PET-MAD-S 1.6 (machine-learned potential) predicts that a neutral Sc vacancy in La2YSc (Cm) (36-atom cell, from the pure elements) has a formation energy of 1.11 eV. PET-OMat-S (machine-learned potential) predicts that neutral Va_Y in tetragonal YOCl (No. 129) (vs. pure elements, 24 atoms/cell) has a formation energy of 13.06 eV. PET-OMat-S (machine-learned potential) gives neutral Va_Zn (next to 4 S) in Cd4Zn2S5Te (No. 156) (vs. pure elements, 36 atoms/cell) a formation energy of 3.33 eV. r2SCAN+D4+SOC gives neutral Zn_Cd (next to 4 S) in Cd2Zn4S5Se (No. 8) (vs. pure elements, 36 atoms/cell) (remark: doubtful: it includes the strain energy of another functional's geometry) a formation energy of -0.33 eV. LDA predicts that neutral Va_Al in YMn2Al2C (No. 123) (vs. pure elements, 24 atoms/cell) (remark: doubtful: it includes the strain energy of another functional's geometry) has a formation energy of 2.78 eV. PBEsol predicts that neutral La_Ba in BaLa3Ag4 (No. 123) (vs. pure elements, 32 atoms/cell) has a formation energy of -0.26 eV. r2SCAN predicts that neutral Pt_Zn (site 3 of 3) in PtZn3 (No. 12) (32-atom host supercell, Pt-rich regime) has a formation energy of -1.12 eV. HSE06 predicts that neutral Va_Ta in TaNb5C3 (No. 146) (vs. pure elements, 36 atoms/cell) (remark: doubtful: it includes the strain energy of another functional's geometry) has a formation energy of 5.92 eV. r2SCAN gives neutral Va_Ge (next to 4 Ge) in Sn3Ge5 (No. 115) (32-atom host supercell, Sn-rich regime) a formation energy of 2.64 eV. r2SCAN gives neutral Va_N (site 1 of 5) in Ta3W5C3N5 (No. 6) (vs. pure elements, 32 atoms/cell) a formation energy of 1.49 eV. MACE-MPA-0 (machine-learned potential) predicts that neutral Va_Hg (next to 1 As and 1 Cl) in Hg2AsCl2 (No. 12) (vs. pure elements, 40 atoms/cell) has a formation energy of 1.22 eV. HSE06 predicts that neutral Cu_i in FeTeO3F (No. 14) (vs. pure elements, 48 atoms/cell) (remark: not the ground state; doubtful: it includes the strain energy of another functional's geometry) has a formation energy of 1.35 eV. HSE06 predicts that neutral Va_Pd in ScPdGa4 (No. 11) (vs. pure elements, 24 atoms/cell) (remark: doubtful: it includes the strain energy of another functional's geometry) has a formation energy of 1.93 eV. LDA predicts that neutral Zn_Pt in ScPt2Zn3 (No. 191) (vs. pure elements, 36 atoms/cell) (remark: doubtful: it includes the strain energy of another functional's geometry) has a formation energy of 0.88 eV. SCAN gives neutral Va_Pb (site 2 of 4) in Pb4Sn2Se5Te (No. 156) (vs. pure elements, 36 atoms/cell) (remark: doubtful: it includes the strain energy of another functional's geometry) a formation energy of 1.52 eV. rMS-RPBEl gives neutral Zr_Rh in ZrRhCuSi2 (No. 119) (vs. pure elements, 25 atoms/cell) (remark: doubtful: it includes the strain energy of another functional's geometry) a formation energy of 2.43 eV.